First-principles data

CoPt2Ni in #156 by LDA -> density of states within about 0.2 eV of the Fermi level 1.226 states/eV per atom, mean Fermi velocity 3.087 10⁵ m/s, spin polarisation near the Fermi level -65.59 %, largest spin moment on one atom 1.915 μB
1H-CaAlSi in P-6m2, +0.5% biaxial strain in the (0001) plane by r2SCAN -> volume 23 Å³/atom
ZrTa2C3 in #11, +1% uniaxial strain along [001] by r2SCAN -> density of states within about 0.4 eV of the Fermi level 0.276 states/eV per atom, energy relative to the unstrained cell 1.691 meV/atom, uniaxial stress, positive in tension 4.603 GPa
Fe3PtNi2 in #12, +3% biaxial strain in the (001) plane by revPBE -> magnetic moment 1.7 μB/atom
Na2HOI in #62 by SevenNet-l3i5 (machine-learned potential) -> formation energy -1.3 eV/atom
NbWReS6, sheet, -0.5% uniaxial strain in its plane, at right angles to a shortest lattice vector by HSE06@PBE -> ionization potential 6.0 eV
MnFeCo2 in #123 by PBE -> density of states within about 0.2 eV of the Fermi level 0.543 states/eV per atom, mean Fermi velocity 2.933 10⁵ m/s, spin polarisation near the Fermi level 61.03 %, largest spin moment on one atom 3.052 μB
SrMgHfZrO6 in Pmm2 by HSE06@PBE -> computed smallest direct gap 4.856 eV
Pd2CoNiO4 in P2/m by PBEsol -> volume 10 Å³/atom
CdHgS2 in P-6m2 by LDA -> volume 25 Å³/atom
TiFeO3 in #161, +1% biaxial strain in the (0001) plane by PBE -> magnetic moment 0.0 μB/atom
CaCdAlSi2 in #156 by MACE-MPA-0 (machine-learned potential) -> lowest optical phonon at the zone centre (negative if imaginary) 88.22 cm⁻¹